| formula | space group | method | formation energy [eV per atom] | measured |
|---|---|---|---|---|
| NaScSn2O6 | I-42m | SevenNet-l3i5 (machine-learned potential) | -1.9 | - |
| AlCu | P-6m2, #187 | PBEsol | -0.1 | AlCu (C2/m): formation enthalpy -9.8 kcal/mol (298 K) |
| CoPdGe2Si2 | R-3m | PBEsol | -0.3 | - |
| wurtzite-derived orthorhombic zinc tin nitride | Pna2<sub>1</sub>, #33 | LDA | -0.4 | - |